Calculated properties

Crystal	Space group	System	Theory	Remark	Result
Sn2InSbTe5	P21	sheet, 2 layers	HISS+SOC	-	computed VBM–CBM gap 1.09 eV
Po	Pm-3m	(311) surface, 11.9 Å film	HSE12s	doubtful: it includes the strain energy of another functional's geometry	surface energy σ 0.23 J m-2
In3GaAs4	Pm, #6	substitutional Sn impurity at the As site (SnAs) (site 4 of 4), 1/16 substitution	r2SCAN	-	a 7.024 Å; unit cell dimension b 4.209 Å; c 7.405 Å; average distance from the impurity site to the 4 nearest atoms 2.720 Å; ΔV_atom/V_atom 1.378 %
K2Li2SSe	P4mm, #99	neutral vacancy on the K sublattice (VK) (14-fold site), periodic cell with 24 atoms	PBEsol	doubtful: the moment doesn't fit the electron count, so bands are partly filled on this k-mesh	total magnetic moment per cell 0.556 Bohr magnetons; maximum local spin moment 0.073 Bohr magnetons
RbMnI3	P-1, #2	-	TASK	-	maximum local spin moment 4.464 Bohr magnetons
Nb2VC2 (001)	C2/m, #12	5.5 Å slab	r2SCAN	-	average distance from each atom to its closest neighbor 1.978 Å; geometric slab thickness excluding atomic radii 4.140 Å; minimum atomic pair distance r_min 1.861 Å
InGa4AlSb6 (010)	Cm, #8	6.5 Å slab	r2SCAN	-	computed VBM–CBM gap 0.84 eV
Ga6AlBAs8	Pm, #6	-	RS-DDH	-	computed largest spacing between adjacent energy levels near the Fermi level 0.893 eV; computed HOMO-LUMO gap 0.893 eV
In3AlP3As	Cm	-	r2SCAN	-	computed largest spacing between adjacent energy levels near the Fermi level 1.387 eV; computed HOMO-LUMO gap 1.387 eV
Ni2GaSi	P4/mmm, #123	substitutional Pd impurity at the Ni site (PdNi), 1/16 substitution	PBEsol	-	ΔE_sub 0.24 eV
InSn	I41/amd	(110) surface, 8.6 Å film	PBEsol	-	work function 3.93 eV
HfNbAu	P4/nmm, #129	-	TM	-	electronic density of states near the Fermi level (within about 0.4 eV) 0.782 states/eV per atom